First-principles data

K2AgFeCl6 (space group P21/c) by r2SCAN+rVV10 => maximum local magnetic moment 3.94 μB, volume magnetization μ_0M 0.00 T, energy by which FM order is favored over the best competing order -34 meV per magnetic atom
Zr6Rh2Pd (space group I4/mcm) by r2SCAN => magnetic moment 0.0 μB/atom